We ran DFT (r2SCAN) on β-bismuth ferrite (under 4 GPa) (remark: not the ground state) and found that its longest Fe bond length in the first coordination shell is 2.036 Å and its dilatation ΔV/V is -2.106 %.
We ran SCAN on Ca3Ga2O6 in I4/mmm (-2% uniaxial strain along [100]) and found that its E(ε) − E(0) is 0.936 meV atom⁻¹ and its longitudinal stress in uniaxial tension (+) or compression (−) is -1.126 GPa.